formula & space group & case & method & result & experiment \\
\hline
monoclinic Gd$_5$In$_2$Bi$_6$ & P2/m, No. 10 & - & PBE+U & unit-cell edge length a 8.058 Å; b lattice parameter 4.437 Å; c-axis lattice parameter 22.37 Å; interaxial angle β in the conventional cell 90.10 deg & - \\
orthorhombic Ba$_2$Sn$_3$ & Immm, No. 71 & - & GGA-PBEsol & unit-cell edge length a 5.033 Å; b lattice parameter 6.537 Å; c-axis lattice parameter 10.50 Å; ρ 6.062 g/cc; average nearest-neighbor distance 3.251 Å; min. Ba–1NN distance 3.576 Å & - \\
tetragonal ordered Hf$_{0.4}$Zr$_{0.6}$O$_2$ & I4/mmm, No. 139 & biaxially strained by -1% in the (001) plane & GGA-PBEsol & unit-cell edge length a 3.534 Å; c-axis lattice parameter 25.34 Å; ρ 8.297 g/cc; average nearest-neighbor distance 2.171 Å; min. Hf–1NN distance 2.167 Å; longest Hf–neighbour distance in the first coordination sphere 2.167 Å & - \\
hexagonal Hg$_3$AsSe$_4$I & P6$_3$mc, No. 186 & at 3 GPa & GGA-PBEsol & unit-cell edge length a 7.658 Å; c-axis lattice parameter 9.130 Å; ρ 8.018 g/cc; average nearest-neighbor distance 2.563 Å; min. Se–1NN distance 2.423 Å; longest Se–neighbour distance in the first coordination sphere 2.638 Å & Hg3AsSe4I (hexagonal, P63mc) at ambient pressure: a = 7.69, c = 9.968 Å \\